First-principles data

1. a-InGaZnO₄ (cooling rate 3 K/ps), Zn atom (neighbours O at 1.89, 1.93, 2.09 and 2.23 Å; nearest metal Zn at 2.91 Å; 2.14 Å from the defect) at an O vacancy (charge +2; the missing O was bonded to 1 In, 1 Ga and 2 Zn; nearest metals Zn at 2.1 Å, Zn at 2.2 Å, Ga at 2.2 Å, In at 2.3 Å and Ga at 2.9 Å): r2SCAN meta-GGA (remark: not checked against measurements; a learned potential made the glass; without the cell's charged background, about 0.2 eV higher per unit of positive charge; with the core hole its sign may differ) initial-state Zn 1s core-level binding energy shift relative to the Zn average in the defect-free film 0.51 eV, ΔEB(Zn 1s, initial state) with respect to the same site in the defect-free cell 0.51 eV
2. a-InGaZnO (In:Ga:Zn = 5:1:6), Zn atom (bonded to 4 O; 2.78 Å from the defect) at an O vacancy (charge 0; the missing O was bonded to 1 In, 1 Ga and 2 Zn; nearest metals Ga at 1.7 Å, In at 1.8 Å, Zn at 1.9 Å, Zn at 2.8 Å and Zn at 2.9 Å): r2SCAN meta-GGA (remark: not checked against measurements; a learned potential made the glass; with the core hole its sign may differ) initial-state Zn 1s core-level binding energy shift relative to the Zn average in the defect-free film 0.10 eV, ΔEB(Zn 1s, initial state) with respect to the same site in the defect-free cell -0.04 eV
3. amorphous In-Ga-Zn oxide (In:Ga:Zn = 2:1:2), Zn atom (bonded to 4 O; 3.79 Å from the defect) at an O vacancy holding two H (charge +2; as one H on metal and a hydroxyl; the missing O was bonded to 3 In and 1 Ga; nearest metals Ga at 1.8 Å, In at 2.3 Å, In at 2.5 Å, In at 2.5 Å and Ga at 3.6 Å): r2SCAN meta-GGA (remark: not checked against measurements; a learned potential made the glass; without the cell's charged background, about 0.2 eV higher per unit of positive charge; with the core hole its sign may differ) initial-state Zn 1s core-level binding energy shift relative to the Zn average in the defect-free film 0.61 eV, ΔEB(Zn 1s, initial state) with respect to the same site in the defect-free cell 0.36 eV
4. a-InGaZnO (In:Ga:Zn = 1:3:2), Zn atom (bonded to 4 O; 3.26 Å from the defect) at an O vacancy holding two H (charge 0; as two H on metals; the missing O was bonded to 2 In and 1 Ga; nearest metals In at 1.8 Å, Ga at 1.8 Å, In at 2.3 Å, Ga at 3.1 Å and Ga at 3.2 Å): r2SCAN meta-GGA (remark: not checked against measurements; a learned potential made the glass; with the core hole its sign may differ) initial-state Zn 1s core-level binding energy shift relative to the Zn average in the defect-free film 0.20 eV, ΔEB(Zn 1s, initial state) with respect to the same site in the defect-free cell 0.05 eV
5. a-InGaZnO (In:Ga:Zn = 2:1:1), Zn atom (bonded to 3 O; to 4 O without the defect; 1.62 Å from the defect) at an O vacancy (charge 0; the missing O was bonded to 1 Ga and 2 Zn; nearest metals Ga at 1.6 Å, Zn at 1.6 Å, Zn at 2.8 Å, Zn at 3.0 Å and Zn at 3.3 Å): r2SCAN meta-GGA (remark: not checked against measurements; a learned potential made the glass; with the core hole its sign may differ) initial-state Zn 1s core-level binding energy shift relative to the Zn average in the defect-free film 0.28 eV, ΔEB(Zn 1s, initial state) with respect to the same site in the defect-free cell 0.74 eV
6. non-crystalline In-Zn oxide of metal composition In:Zn = 1:5, Zn atom (bonded to 4 O; 3.90 Å from the defect) (the higher in shift of 2 such) at interstitial H (charge -1; as H on metal; nearest metals Zn at 1.6 Å, Zn at 1.7 Å, Zn at 2.4 Å, Zn at 2.6 Å and Zn at 3.1 Å): r2SCAN meta-GGA (remark: not checked against measurements; a learned potential made the glass; usually not the lowest form at this charge; without the cell's charged background, about 0.2 eV higher per unit of positive charge; with the core hole its sign may differ) initial-state Zn 1s core-level binding energy shift relative to the Zn average in the defect-free film 0.14 eV, ΔEB(Zn 1s, initial state) with respect to the same site in the defect-free cell -0.15 eV
7. a-InGaZnO (In:Ga:Zn = 1:1:4), Zn atom (bonded to 5 O; 3.75 Å from the defect) at interstitial H (charge -1; as a hydroxyl; nearest metals Zn at 2.4 Å, Zn at 2.5 Å, Ga at 2.5 Å, Ga at 2.8 Å and In at 3.2 Å): r2SCAN meta-GGA (remark: not checked against measurements; a learned potential made the glass; it may ionize in a larger cell; metals trap two of the electrons, and in HSE06 such forms are almost never as stable as charge +1; includes a lasting rearrangement of the glass; without the cell's charged background, about 0.2 eV higher per unit of positive charge; with the core hole its sign may differ) initial-state Zn 1s core-level binding energy shift relative to the Zn average in the defect-free film -0.34 eV, ΔEB(Zn 1s, initial state) with respect to the same site in the defect-free cell 0.24 eV
8. a-InGaZnO (In:Ga:Zn = 1:3:6), Zn atom (bonded to 4 O; 3.79 Å from the defect) at an O vacancy holding one H (charge +1; as H on metal; the missing O was bonded to 1 In, 2 Ga and 1 Zn; nearest metals Ga at 1.8 Å, Zn at 1.9 Å, In at 2.6 Å, Ga at 2.9 Å and Ga at 3.3 Å): r2SCAN meta-GGA (remark: not checked against measurements; a learned potential made the glass; includes a lasting rearrangement of the glass; without the cell's charged background, about 0.2 eV higher per unit of positive charge; with the core hole its sign may differ) initial-state Zn 1s core-level binding energy shift relative to the Zn average in the defect-free film 0.69 eV, ΔEB(Zn 1s, initial state) with respect to the same site in the defect-free cell 0.23 eV
9. non-crystalline Ga-Zn oxide of metal composition Ga:Zn = 1:5, Zn atom (bonded to 4 O; 3.48 Å from the defect) at interstitial H (charge +1; as a hydroxyl; nearest metals Zn at 2.4 Å, Zn at 2.4 Å, Zn at 2.6 Å, Zn at 2.8 Å and Zn at 2.8 Å): r2SCAN meta-GGA (remark: not checked against measurements; a learned potential made the glass; includes a lasting rearrangement of the glass; without the cell's charged background, about 0.2 eV higher per unit of positive charge; with the core hole its sign may differ) initial-state Zn 1s core-level binding energy shift relative to the Zn average in the defect-free film 0.52 eV, ΔEB(Zn 1s, initial state) with respect to the same site in the defect-free cell -0.07 eV
10. a-InGaZnO (In:Ga:Zn = 5:1:3), Zn atom (neighbours O at 1.88, 1.97, 1.98 and 2.17 Å; nearest metal In at 2.90 Å; 3.97 Å from the defect) at interstitial H (charge +1; as a hydroxyl; nearest metals In at 2.5 Å, In at 2.5 Å, In at 3.0 Å, In at 3.0 Å and In at 3.0 Å): r2SCAN meta-GGA (remark: not checked against measurements; a learned potential made the glass; without the cell's charged background, about 0.2 eV higher per unit of positive charge; with the core hole its sign may differ) initial-state Zn 1s core-level binding energy shift relative to the Zn average in the defect-free film 0.42 eV, ΔEB(Zn 1s, initial state) with respect to the same site in the defect-free cell 0.63 eV
11. a-InGaZnO (In:Ga:Zn = 3:1:1), Zn atom (bonded to 4 O; 2.66 Å from the defect) at interstitial H (charge -1; as a hydroxyl; nearest metals In at 2.5 Å, Zn at 2.7 Å, In at 2.7 Å, In at 2.8 Å and Zn at 3.1 Å): r2SCAN meta-GGA (remark: not checked against measurements; a learned potential made the glass; it may ionize in a larger cell; metals trap two of the electrons, and in HSE06 such forms are almost never as stable as charge +1; without the cell's charged background, about 0.2 eV higher per unit of positive charge; with the core hole its sign may differ) initial-state Zn 1s core-level binding energy shift relative to the Zn average in the defect-free film 0.13 eV, ΔEB(Zn 1s, initial state) with respect to the same site in the defect-free cell 0.28 eV
12. a-InGaZnO (In:Ga:Zn = 3:1:2), Zn atom (bonded to 6 O; 3.61 Å from the defect) at an O vacancy holding one H (charge +1; as H on metal; the missing O was bonded to 3 In; nearest metals In at 2.1 Å, In at 2.2 Å, In at 2.6 Å, Zn at 3.3 Å and Zn at 3.5 Å): r2SCAN meta-GGA (remark: not checked against measurements; a learned potential made the glass; without the cell's charged background, about 0.2 eV higher per unit of positive charge; with the core hole its sign may differ) initial-state Zn 1s core-level binding energy shift relative to the Zn average in the defect-free film -0.04 eV, ΔEB(Zn 1s, initial state) with respect to the same site in the defect-free cell -0.11 eV
13. non-crystalline In-Zn oxide of metal composition In:Zn = 1:1, Zn atom (bonded to 5 O; 3.23 Å from the defect) at interstitial H (charge -1; as H on metal; nearest metals Zn at 1.8 Å, In at 1.9 Å, Zn at 2.0 Å, Zn at 3.0 Å and In at 3.1 Å): r2SCAN meta-GGA (remark: not checked against measurements; a learned potential made the glass; it may ionize in a larger cell; usually not the lowest form at this charge; without the cell's charged background, about 0.2 eV higher per unit of positive charge; with the core hole its sign may differ) initial-state Zn 1s core-level binding energy shift relative to the Zn average in the defect-free film -0.26 eV, ΔEB(Zn 1s, initial state) with respect to the same site in the defect-free cell -0.12 eV
14. amorphous In-Zn oxide (In:Zn = 1:3), Zn atom (bonded to 4 O; 3.83 Å from the defect) at an O vacancy (charge +2; the missing O was bonded to 2 In and 1 Zn; nearest metals In at 2.3 Å, Zn at 2.3 Å, In at 2.7 Å, Zn at 2.8 Å and Zn at 2.9 Å): r2SCAN meta-GGA (remark: not checked against measurements; a learned potential made the glass; without the cell's charged background, about 0.2 eV higher per unit of positive charge; with the core hole its sign may differ) initial-state Zn 1s core-level binding energy shift relative to the Zn average in the defect-free film 0.46 eV, ΔEB(Zn 1s, initial state) with respect to the same site in the defect-free cell 0.00 eV
15. amorphous In-Ga-Zn oxide (In:Ga:Zn = 1:2:1), Zn atom (bonded to 4 O; 2.58 Å from the defect) at an O vacancy holding two H (charge +2; as one H on metal and a hydroxyl; the missing O was bonded to 2 In, 1 Ga and 1 Zn; nearest metals Zn at 2.0 Å, Ga at 2.1 Å, In at 2.5 Å, In at 2.9 Å and Ga at 3.2 Å): r2SCAN meta-GGA (remark: not checked against measurements; a learned potential made the glass; without the cell's charged background, about 0.2 eV higher per unit of positive charge; with the core hole its sign may differ) initial-state Zn 1s core-level binding energy shift relative to the Zn average in the defect-free film -0.32 eV, ΔEB(Zn 1s, initial state) with respect to the same site in the defect-free cell 0.04 eV
16. non-crystalline In-Zn oxide of metal composition In:Zn = 1:2, Zn atom (bonded to 4 O; 3.19 Å from the defect) at interstitial H (charge -1; as a hydroxyl; nearest metals Zn at 2.5 Å, Zn at 2.5 Å, Zn at 2.7 Å, In at 2.9 Å and Zn at 3.1 Å): r2SCAN meta-GGA (remark: not checked against measurements; a learned potential made the glass; it may ionize in a larger cell; metals trap two of the electrons, and in HSE06 such forms are almost never as stable as charge +1; includes a lasting rearrangement of the glass; without the cell's charged background, about 0.2 eV higher per unit of positive charge; with the core hole its sign may differ) initial-state Zn 1s core-level binding energy shift relative to the Zn average in the defect-free film 0.01 eV, ΔEB(Zn 1s, initial state) with respect to the same site in the defect-free cell -0.11 eV
17. a-InGaZnO (In:Ga:Zn = 2:2:1), Zn atom (bonded to 4 O; 3.98 Å from the defect) at interstitial H (charge +1; as a hydroxyl; nearest metals Ga at 2.5 Å, In at 2.7 Å, Ga at 2.8 Å, Zn at 2.8 Å and In at 2.9 Å): r2SCAN meta-GGA (remark: not checked against measurements; a learned potential made the glass; without the cell's charged background, about 0.2 eV higher per unit of positive charge; with the core hole its sign may differ) initial-state Zn 1s core-level binding energy shift relative to the Zn average in the defect-free film -0.29 eV, ΔEB(Zn 1s, initial state) with respect to the same site in the defect-free cell 0.09 eV